Compound  Case  Theory  Remark  Hf 4f7/2 core ionization energy (relative to the vacuum level of the surface with no adsorbate, calibrated using one experimental peak) [eV]
(-111)-oriented monoclinic HfO2 after surface hydroxylation (2.3 × 10¹⁴ terminal and 2.3 × 10¹⁴ bridging OH groups/cm²)  surface Hf atom (bonded to 7 O; 1.8 Å below the adsorbate-free surface's top heavy atom) beside intact adsorbed TaCl5, adsorption density 0.76 nm⁻²  PBEsol ΔSCF on r2SCAN+rVV10 geometries  its lab check passed, but had no case like this; its calibration, in a metal, may not carry over; a bond of the surface opens; less sure for a transition metal in a compound  21.13